| Compound | Space group | System | Theory | Result |
|---|---|---|---|---|
| MoRuIrO6 | P3m1 | - | PET-OMat-S (machine-learned potential) | lowest optical phonon at the zone centre (negative if imaginary) 144.6 cm⁻¹ |
| Ge3S2Te4 | P3m1, no. 156 | +1% equibiaxial strain in (0001), other strain components zero | r²SCAN+rVV10 | mean distance to the nearest neighbour 2.664 Å; shortest distance from Ge to its first shell of neighbours 2.507 Å; longest distance from Ge to its first shell of neighbours 2.783 Å |